| crystal | case | theory | remark | result |
|---|---|---|---|---|
| O vacancy with added 2 H near the interface of HfO2/SiO2 on Si(001) | located 0.1 Å into the amorphous SiO2 film from interface 1, the upper (001) silicon surface | hybrid DFT (HSE06) | one site in one model; the passivant doesn't stay bonded at the defect; this method missed its lab check | isotropic Si-29 hyperfine coupling constant of the atom with the largest spin density, charge state +1 -300.3 MHz |
| V_N–O complex near the Si(001)/Si2N2O interface | depth in Si = 0.2 Å, relative to interface 1 | hybrid DFT (HSE06) | one site in one model; this method missed its lab check | isotropic Si-29 hyperfine coupling constant of the atom with the largest spin density, charge state 0 -112.7 MHz |
| Si on C's site near the interface of nitrided SiO2 on the polar faces of 4H-SiC | 0.4 Å into the 4H-SiC from interface 2, the C face, (000-1), of 4H-SiC against nitrided SiO2, at a site bonded to 1 O + 3 Si | hybrid DFT (HSE06) | one site in one model; a charge may be bound only by the small cell; this method missed its lab check | isotropic Si-29 hyperfine coupling constant of the atom with the largest spin density, charge state -1 -179.9 MHz |
| V_O near the a-Y2O3/a-SiO2 interface | distance to interface 1 = 1.3 Å, in a-SiO2, nearest neighbors 2 × Si, 1 × Y | hybrid DFT (HSE06) | one site in one model; this method missed its lab check | isotropic Si-29 hyperfine coupling constant of the atom with the largest spin density, charge state +1 -751.8 MHz |